Simulation summary

rev-vdW-DF2 gives CHC(C)O adsorbed on the Ir(100) surface a shortest C–Ir bond length between adsorbate and surface of 1.92 Å, a d_max(C-C) within the adsorbate of 1.51 Å, a C-H bond length of the adsorbed species of 1.10 Å and a C-O bond length of the adsorbed species of 1.21 Å.